Computed values

When tetragonal Sc₂PtAl₄Si₂ (I4/mmm, No. 139) is calculated with r²SCAN, the D(E) averaged from about 0.2 eV below to about 0.2 eV above E_F is 0.379 states/eV per atom. We ran MS-PBEl on Ni3CuAl2 (P3m1) (+1.2% biaxial strain in the (11-20) plane) and found that its D(E) averaged from about 0.2 eV below to about 0.2 eV above E_F is 0.720 states/eV per atom. We ran LDA on tetragonal PuGa (I4/mmm, No. 139) (under uniaxial strain of +1.5% in the [110] direction) (remark: doubtful: it relaxed to a cell whose proportions differ from the given one's by over 8%) and found that its D(E) averaged from about 0.2 eV below to about 0.2 eV above E_F is 1.957 states/eV per atom, its spin polarization around the Fermi energy is 60.61 %, its max. atomic spin moment m_s is 4.627 Bohr magnetons, its E(ε) − E(0) is 1.356 meV per atom and its uniaxial normal stress (compression negative) is 1.361 GPa. We ran MS-B86bl on tetragonal Pt₈Cu (I4/mmm, No. 139) (cell parameters taken from Rh₈Cu) and found that its D(E) averaged from about 0.2 eV below to about 0.2 eV above E_F is 1.042 states/eV per atom. When Ti₅Al₂C₃ MAX phase is calculated with HSE06, the D(E) averaged from about 0.2 eV below to about 0.2 eV above E_F is 0.225 states/eV per atom. We ran TM on RuAgCo (P3m1) (on the lattice of RuIrCo) and found that its D(E) averaged from about 0.2 eV below to about 0.2 eV above E_F is 0.832 states/eV per atom, its spin polarization around the Fermi energy is -19.63 % and its max. atomic spin moment m_s is 1.767 Bohr magnetons. When monoclinic BaAu₂As₂ (P2₁/m, No. 11) is calculated with LDA, the D(E) averaged from about 0.2 eV below to about 0.2 eV above E_F is 0.394 states/eV per atom. When cubic Ba₄AsS₃ (Pm-3m, No. 221) ((111) in-plane biaxial strain of +2.4%) is calculated with vdW-DF-cx, the D(E) averaged from about 0.2 eV below to about 0.2 eV above E_F is 0.545 states/eV per atom. When rhombohedral Sc₂InO (R-3m, No. 166) is calculated with r²SCAN, the D(E) averaged from about 0.2 eV below to about 0.2 eV above E_F is 0.301 states/eV per atom and the ⟨v_F⟩ is 5.038 10⁵ m/s. We ran LAK on orthorhombic CoAg₂Al₂ (Imm2, No. 44) and found that its D(E) averaged from about 0.2 eV below to about 0.2 eV above E_F is 0.389 states/eV per atom. When bcc Bi is calculated with r²SCAN, the D(E) averaged from about 0.2 eV below to about 0.2 eV above E_F is 0.637 states/eV per atom and the ⟨v_F⟩ is 13.86 10⁵ m/s. When CaLi (Pm-3m) is calculated with HSE12s+SOC, the D(E) averaged from about 0.2 eV below to about 0.2 eV above E_F is 0.686 states/eV per atom, the ⟨v_F⟩ is 7.380 10⁵ m/s, the Voigt–Reuss–Hill shear modulus is 8.61 GPa, the VRH-averaged elastic modulus E is 21.93 GPa, the single-crystal elastic constant C11 is 23.89 GPa and the single-crystal elastic constant C12 is 12.26 GPa.